Calculated properties

| compound | space group | case | functional | remark | result |
|---|---|---|---|---|---|
| SnSi<sub>2</sub>N<sub>4</sub> | No. 6 | - | GFN1-xTB (tight binding) | - | electron effective mass 0.92 m_e |
| AuAg4 | R-3m | - | PBEsol | without LO-TO splitting | highest zone-center phonon 170 cm-1 |
| SnGeSe<sub>3</sub> | No. 162 | aluminum at the tin position, 1 in 6 | HSE06 | - | density of states within about 0.4 eV of the Fermi level 0.244 states/eV per atom |
| MnCaSb<sub>2</sub>(1 0 0) surface | No. 129 | 10.7 Å film | PBEsol | not the ground state | magnetic moment 0.66 μB/atom |
| Cu<sub>2</sub>Ni<sub>3</sub>Co | - | (0001) surface slab, about 12 Å thick, with Ru for the outermost Ni | PBEsol+DMFT | - | largest lasting moment of a d shell in the paramagnet 1.311 μB; largest instantaneous moment of a d shell 1.721 μB; mass enhancement of the quasiparticles 2.459 |
| LaGe2NbO8 | I-4 | neutral Ge vacancy (site 2 of 2), 60-atom cell, from the pure elements | TM | doubtful: it includes the strain energy of another functional's geometry | formation energy 7.93 eV |
| Nb<sub>3</sub>Ta<sub>2</sub>HfN<sub>6</sub> | No. 187 | neutral nitrogen self-interstitial, 48-atom cell, from the pure elements | PBEsol | - | formation energy 4.15 eV |
| VCo3 | Pm-3m | Pd substituting for V, 1 in 8 | MS-PBEl | doubtful: it includes the strain energy of another functional's geometry | substitution energy 2.86 eV |
| Ni<sub>12</sub>Pt<sub>2</sub>MoCr | No. 65 | - | SevenNet-l3i5 (machine-learned potential) | - | shear modulus (Hill average) 65.74 GPa; Young's modulus (Hill average) 179.0 GPa; highest zone-centre vibration of the computed cell 268.4 cm⁻¹; energy of mixing from CrPtNi6 and MoPtNi6 in the Fmmm structure -4.084 meV/atom; Poisson's ratio (Hill average) 0.361; longitudinal speed of sound in a polycrystal 5.240 km/s |
| SnW<sub>2</sub>NbS<sub>8</sub> | No. 156 | chromium at the tungsten position (site 2 of 2), 1 in 6 | r²SCAN+rVV10 | - | spin polarisation near the Fermi level -29.48 %; largest spin moment on one atom 1.744 μB |
| FeIr2Pt | I-4m2 | (100) surface, 7.6 Å film | HSE06 | - | magnetic moment 1.10 μB/atom |
| ordered Al<sub>2</sub>Te<sub>1.5</sub>S<sub>1.5</sub> | No. 8 | - | PBE0 | - | calculated band gap 3.88 eV |
| ordered Zr<sub>0.6</sub>Ti<sub>0.4</sub>N | No. 139 | - | LDA | doubtful: it includes the strain energy of another functional's geometry | formation energy -2.17 eV/atom |
| Cu<sub>2</sub>O<sub>3</sub> | No. 43 | zinc at the copper position, 1 in 12 | r²SCAN | - | net spin moment of the cell 1 μB; largest spin moment on one atom 0.565 μB |
| Ga<sub>2</sub>Ag<sub>5</sub>Ba(0 1 0) surface | No. 71 | 11.3 Å film | r²SCAN+D4 | doubtful | density of states within about 0.2 eV of the Fermi level 0.516 states/eV per atom |
| HfTiCN | No. 99 | vanadium at the titanium position (next to 5 C and 1 N), 1 in 12 | OFR2 | doubtful: it includes the strain energy of another functional's geometry | substitution energy 1.34 eV |
| ordered CdS<sub>0.8</sub>Se<sub>0.2</sub> | No. 82 | - | Stillinger-Weber (force field) | - | elastic constant C44 44.16 GPa; Poisson's ratio (Hill average) 0.229; longitudinal speed of sound in a polycrystal 4.714 km/s; transverse speed of sound in a polycrystal 2.793 km/s; elastic Debye temperature 313.4 K |
| AlIn<sub>2</sub>Sr<sub>2</sub>(0 0 1) surface | No. 12 | 10.5 Å film | HSE12 | doubtful: it includes the strain energy of another functional's geometry | surface energy 0.64 J/m2 |
| Sr<sub>2</sub>GeO<sub>4</sub>(0 1 0) surface | No. 70 | 7.8 Å film | optB86b-vdW | doubtful: it includes the strain energy of another functional's geometry | surface energy 1.19 J/m2 |
| Al<sub>9</sub>Co<sub>2</sub>Sr | No. 191 | gold at the cobalt position, 1 in 4 | PET-OMat-S (machine-learned potential) | - | substitution energy 1.30 eV |
| AlHf<sub>6</sub>N | No. 148 | - | PBEsol | without LO-TO splitting | highest zone-center phonon 558 cm-1 |
| IrCo2NiGa4 | R-3m | (10-10) surface, 3.6 Å film | HSE06 | doubtful: it includes the strain energy of another functional's geometry | surface energy 1.45 J/m2 |
| CuAlSSe | Cc | - | PET-OMat-S (machine-learned potential) | without LO-TO splitting | highest zone-center phonon 413 cm-1 |
| CdCa<sub>2</sub>O<sub>3</sub> | - | (001) surface slab, about 10 Å thick ({110} on the underlying cubic axes), with Sr for the outermost Ca | r²SCAN | - | ionization potential 2.70 eV |